Computed values

[PET-OMat-S (machine-learned potential)] TiSiC2 [No. 156]: heat of formation = 0.29 eV per atom
[PET-OMAD-S (machine-learned potential)] RuCuAg [I4mm] (remark: without LO-TO splitting): maximum zone-center phonon frequency (no LO-TO splitting) = 225 cm⁻¹
[r²SCAN] ordered MoS0.75Se0.75Te0.5 [No. 156]: direction-averaged hole mass mh (harmonic mean) = 0.954 m₀
[LDA] AlNbSe2Te2 [P-6m2]: average DOS within approximately ±0.2 eV of the Fermi level = 1.125 states/eV per atom
[vdW-DF-cx] Ni3Au3Fe2 [No. 115]: heat of formation = 0.11 eV per atom
[GGA-PBE] ordered In0.5Ga0.25Al0.25P [No. 156]: heat of formation = -0.35 eV per atom
[GGA-PBE] Ta3NbRu4 [I4/mmm], +3.6% uniaxial strain along [001]: average DOS within approximately ±0.2 eV of the Fermi level = 0.857 states/eV per atom, uniaxial tensile stress (negative in compression) = 7.498 GPa
[rVV10] NiGeSe2 [No. 99] (remark: doubtful): average DOS within approximately ±0.2 eV of the Fermi level = 0.334 states/eV per atom
[PET-OMAD-S (machine-learned potential)] MoW2Se9 [No. 65]: cell volume per atom = 31.4 Å^3/atom
[r²SCAN] SnCdO3 [No. 12]: electron effective mass m* = 0.21 m₀
[r²SCAN] CuO [No. 131], biaxially strained by +0.8% in the (001) plane: a = 2.922 Å, c-axis lattice parameter = 5.106 Å, ρ = 6.061 g/cm^3, average nearest-neighbor distance = 1.940 Å, shortest O nearest-neighbour distance = 1.940 Å, d_max from O to its first coordination shell = 1.940 Å [experiment: unstrained CuO (tenorite, C2/c): density = 6.4 g/cm³]
[vdW-DF-cx] ZrTa2 [Fd-3m]: lowest zone-center optical phonon frequency (negative if imaginary) = 62.10 cm⁻¹
[r2SCAN+rVV10] ReTaS2Se2 [No. 156]: magnetic moment = 0.09 μ_B/atom
[r2SCANh] TiSrO3 [No. 99]: calculated energy gap = 3.08 eV [experiment: TiSrO3 (cubic perovskite, Pm-3m): band gap = 3.2 eV]
[PET-MAD-S 1.6 (machine-learned potential)] Zr2HfN3 [No. 11]: S-wave velocity of the polycrystalline material = 3.749 km s⁻¹, θD from the mean sound velocity = 541.0 K
[GGA-PBE] VBiSi2S2 [No. 99], cell parameters taken from ScVSi2S2: calculated energy gap = 0.00 eV
[PET-OMat-S+D3(BJ) (machine-learned potential)] NiRuGe2 [No. 31]: cell volume per atom = 14.0 Å^3/atom
[HSE06@PBE] sinoite (Si2N2O): calculated energy gap = 6.40 eV
[r2SCAN+rVV10] Sn3Si7 [R3m], -2.4% biaxial strain in the (0001) plane, other dimensions held: strain energy per atom = 17.18 meV atom⁻¹, mean in-plane stress (negative in compression) = -4.996 GPa
[GGA-PBEsol] ordered MgS0.25Se0.25Te0.5 [No. 6], Pm ordered phase, 62% dissimilar pairs: E − E(Pm order, 46% unlike pairs) = -19.52 meV atom⁻¹
[GGA-PBEsol] PdMn [No. 12]: a = 4.584 Å, length of lattice vector b = 2.903 Å, c-axis lattice parameter = 4.429 Å, ρ = 9.547 g/cm^3, average nearest-neighbor distance = 2.648 Å, angle β between the conventional lattice vectors a and c = 107.7 deg
[Stillinger-Weber (force field)] ordered Cd0.5Zn0.5S [No. 156], uniaxial [0001] strain of +2%: cell volume per atom = 22.4 Å^3/atom
[Stillinger-Weber (force field)] ordered W0.5Mo0.5Se2, nanosheet, biaxially strained in plane by -2%: lowest zone-center optical phonon frequency (negative if imaginary) = 122.1 cm⁻¹
[PW91] CsGeI2Br [Pmmm], at 2 GPa: cell volume per atom = 36.8 Å^3/atom
[GGA-PBEsol] ordered PbHf0.5Ti0.5O3 [No. 225]: direction-averaged hole mass mh (harmonic mean) = 0.433 m₀, polycrystalline shear modulus in the Voigt-Reuss-Hill approximation = 75.38 GPa, VRH Young's modulus = 199.2 GPa, C11 = 333.2 GPa, C12 = 112.0 GPa
[SevenNet-l3i5 (machine-learned potential)] GeSi11 [No. 156], cell parameters taken from SnSi11: K0 = 74 GPa
[PBE+D3(BJ)] BiP [No. 160]: heat of formation = 0.05 eV per atom
[HSE06@PBE] MoS2, sheet, +1.6% uniaxial strain in its plane, at right angles to a shortest lattice vector: CBM depth below vacuum = 3.80 eV
[SevenNet-0 (machine-learned potential)] Mo2Nb [No. 139]: polycrystalline shear modulus in the Voigt-Reuss-Hill approximation = 34.27 GPa, VRH Young's modulus = 97.79 GPa, C11 = 280.9 GPa, C12 = 217.6 GPa, C13 = 193.4 GPa, C33 = 249.4 GPa
[LDA] ordered GaTe0.25Se0.25S0.5 [No. 156]: direction-averaged hole mass mh (harmonic mean) = 0.237 m₀
[PBE+U] BiNi2PO6 [No. 63]: a = 7.822 Å, length of lattice vector b = 11.97 Å, c-axis lattice parameter = 5.311 Å
[MACE-MPA-0 (machine-learned potential)] AlScO3 [No. 221]: polycrystalline P-wave velocity = 9.598 km s⁻¹, S-wave velocity of the polycrystalline material = 5.480 km s⁻¹, θD from the mean sound velocity = 853.5 K [experiment: AlScO3 (Pnma): longitudinal speed of sound = 9.25 km/s (polycrystal, bulk density 4.15 g/cm3), transverse speed of sound = 4.86 km/s (polycrystal, bulk density 4.15 g/cm3)]